Calculated properties

TaV3Ga2C2 (space group P3m1) was studied in MACE-MPA-0 (machine-learned potential), where its formation energy equals -0.5 eV/atom.
Within PET-MAD-S 1.6 (machine-learned potential), In4As2PSb (space group I-4) (+1% isotropic strain within the (001) plane) is found to have a cell volume per atom of 29 Å³/atom.
ScAlN2 (space group C2/m) (-1% uniaxial strain along [100]) was studied in TM, where its cell volume per atom equals 10 Å³/atom.
SnCdTe2 (space group P3m1) (ε_biax = +3% in the (0001) plane, all other strains zero) was studied in rVV10, where its strain-induced change in total energy equals 12.97 meV per atom and its average in-plane stress (σ_xx + σ_yy)/2 (tensile > 0) equals 1.737 GPa.